DFT results

WC gives hexagonal C40 titanium disilicide (at 1.5 GPa) a density of states within about 0.2 eV of the Fermi level of 0.395 states/eV per atom.